{"compound": "ZrSi2", "space_group": "Cmcm", "system": "randomly placed Si vacancies, 5.9 per 100 lattice sites, or 9% of the Si sites", "method": "DFT-PBEsol", "minimum Zr–Zr nearest-neighbor distance [Å]": 3.43, "d_min(Zr–Si) [Å]": 2.64, "minimum Si–Si nearest-neighbor distance [Å]": 2.35}
{"compound": "Al3Zr", "space_group": "I4/mmm", "system": "randomly placed Al vacancies, D023 structure, 2.9 per 100 lattice sites, or 4% of the Al sites", "method": "DFT-PBEsol", "minimum Zr–Zr nearest-neighbor distance [Å]": 3.90, "d_min(Zr–Al) [Å]": 2.77, "minimum Al–Al nearest-neighbor distance [Å]": 2.77}